Simulation summary

crystal & symmetry & case & theory & remark & result \\
\hline
Al & Fm-3m & free-standing 2.41 nm diameter [111] nanowire, 199 atoms per repeat & RPBE on rescaled r²SCAN geometries & this method missed its lab check on elements' work functions & Φ 4.01 eV \\
initially bare Mo(100), after adsorbing 7.6 H per nm² & - & 0.79 nm² cell & RPBE//r²SCAN+rVV10 & r2SCAN+rVV10 missed its lab check on level shifts; r2SCAN+rVV10's magnetism here may be an artefact & surface work function 4.54 eV; work function change relative to the unmodified surface 0.63 eV \\
HfSi2 & Cmcm & free-standing 1.54 nm diameter [001] nanowire, 42 atoms per repeat, as Hf14Si28 & r²SCAN & this method missed its lab check on elements' work functions; partly reconstructed from the ideal cut & Φ 4.15 eV \\
trigonal Pd₂Al₃ & No. 164 & freestanding 0.52-nm-thick (0001)-oriented thin film, 5-atomic-layer slab, Al-terminated on both sides, unrelaxed spacing of 1.02 Å to the subsurface Pd layer & PBEsol on rescaled r²SCAN geometries & this method missed its lab check on elements' work functions & Φ 4.44 eV \\
Rh(100) slab with a CHC adsorbate layer & - & 1.16 nm² surface supercell & rev-vdW-DF2 & a forced packing, past saturation & Φ(θ = 10.3 nm⁻²) 3.64 eV; average net Bader charge on each adsorbate at 10.3 nm^-2 -0.37 e; Φ(θ = 11.2 nm⁻²) 3.73 eV; average net Bader charge on each adsorbate at 11.2 nm^-2 -0.34 e \\
TiSi2 & Cmcm & free-standing 1.14 nm thick (110) film, 20 atomic layers, both faces Si-terminated and cut 0.40 Å above the next Si layer & r²SCAN & this method missed its lab check on elements' work functions & Φ 5.02 eV \\
cubic gold & No. 225 & freestanding 1.19-nm-thick (111)-oriented thin film, thickness: 5 atomic layers, adsorbate: N (ordered, top side only), coverage: 6.8 atoms/nm² & RPBE on rescaled r²SCAN geometries & this method missed its lab check on elements' work functions & mean work function φ (upper and lower surfaces) 5.45 eV \\
F adsorbed on clean Ag(111), coverage 13.9 nm⁻² & - & surface unit cell of 0.86 nm² & RPBE//r²SCAN+rVV10 & a rebuilt layer, which a real surface needn't reach; r2SCAN+rVV10 missed its lab check on level shifts & surface work function 5.33 eV; work function change relative to the unmodified surface 1.06 eV \\
hexagonal molybdenum phosphide & No. 187 & freestanding 0.65-nm-thick (11-20)-oriented thin film, thickness: 4 atomic layers, adsorbate: N (ordered, top side only), coverage: 5.6 atoms/nm² & PBEsol on rescaled r²SCAN geometries & this method missed its lab check on elements' work functions & mean work function φ (upper and lower surfaces) 4.89 eV \\
Ti & P63/mmc & free-standing 0.42 nm diameter [10-10] nanowire, 4 atoms per repeat & RPBE on rescaled r²SCAN geometries & this method missed its lab check on elements' work functions & Φ 3.12 eV \\
cubic Al₂Sc & No. 227 & free-standing wire, 0.46 nm across and running along [110],, 5-atom Al₃Sc₂ repeat unit & RPBE on rescaled r²SCAN geometries & this method missed its lab check on elements' work functions & Φ 3.40 eV \\
tetragonal molybdenum disilicide & No. 139 & freestanding 1.17-nm-thick (001)-oriented thin film, 9 atomic layers, Si termination top and bottom, bulk-truncated d12(Si–Mo) = 1.29 Å, ordered N adatoms (9.7 nm⁻²) on the top face only & PBEsol on rescaled r²SCAN geometries & this method missed its lab check on elements' work functions & mean work function φ (upper and lower surfaces) 4.59 eV \\
an adlayer of CH3 on Al/Cu-terminated θ-CuAl2(101) & - & 1.41 nm² cell & rev-vdW-DF2 & at best metastable in rev-vdW-DF2 & Φ(θ = 8.5 nm⁻²) 4.10 eV; average net Bader charge on each adsorbate at 8.5 nm^-2 -0.65 e; Φ(θ = 9.9 nm⁻²) 4.32 eV; average net Bader charge on each adsorbate at 9.9 nm^-2 -0.61 e \\
cubic triniobium aluminide & No. 223 & freestanding 0.72-nm-thick (100)-oriented thin film, 5 atomic planes, Al/Nb termination top and bottom & RPBE on rescaled r²SCAN geometries & this method missed its lab check on elements' work functions & Φ 4.05 eV \\
adlayer of atomic Cu on Al/Cu-terminated η2-CuAl(001) (axes b < c < a) & - & 1.23 nm² surface supercell & rev-vdW-DF2 & lies above a mixture of thinner and denser layers in rev-vdW-DF2 & Φ(θ = 12.2 nm⁻²) 4.83 eV; average net Bader charge on each adsorbate at 12.2 nm^-2 -0.35 e; Φ(θ = 14.6 nm⁻²) 4.78 eV; average net Bader charge on each adsorbate at 14.6 nm^-2 -0.31 e; Φ(θ = 16.2 nm⁻²) 4.68 eV; average net Bader charge on each adsorbate at 16.2 nm^-2 -0.29 e \\
initially bare Ru(10-10), after adsorbing 6.5 I per nm² & - & 0.92 nm² cell & r²SCAN+rVV10 & its electronic state is in doubt; r2SCAN+rVV10's magnetism here may be an artefact; this method missed its lab check on level shifts & surface work function 4.26 eV; work function change relative to the unmodified surface -0.60 eV \\
IrSi & Pnma & free-standing 1.25 nm thick (101) film, 18 atomic layers, both faces Ir-terminated and cut 0.21 Å above the next Si layer & r²SCAN & this method missed its lab check on elements' work functions; magnetic here, unlike the bulk, perhaps spuriously & Φ 4.63 eV \\
NiSi & Pnma & free-standing 1.11 nm thick (001) film, 16 atomic layers, both faces Si-terminated and cut 0.59 Å above the next Ni layer, with 5.9 O atoms/nm² adsorbed in an ordered layer on the top face & r²SCAN & this method missed its lab check on elements' work functions & mean work function φ (upper and lower surfaces) 4.98 eV \\
hexagonal Al₃Ir & No. 194 & free-standing wire, 0.6 nm across and running along [2-1-10],, 8-atom Al₆Ir₂ repeat unit & PBEsol on rescaled r²SCAN geometries & this method missed its lab check on elements' work functions & Φ 4.24 eV \\
OsAl & Pm-3m & free-standing 2.97 nm thick (110) film, 14 atomic layers & r²SCAN & this method missed its lab check on elements' work functions & Φ 4.88 eV \\
NbAs & I41md & free-standing 2.95 nm thick (001) film, 20 atomic layers, unlike faces with the top one Nb-terminated, with 8.3 H atoms/nm² adsorbed in an ordered layer on the top face & r²SCAN & this method missed its lab check on elements' work functions; magnetic here, unlike the bulk, perhaps spuriously; not relaxed again in its lowest spin state & mean work function φ (upper and lower surfaces) 5.20 eV \\
cubic ruthenium monosilicide & No. 221 & freestanding 1.44-nm-thick (110)-oriented thin film, number of atomic layers N = 7 & r²SCAN & this method missed its lab check on elements' work functions & Φ 4.96 eV \\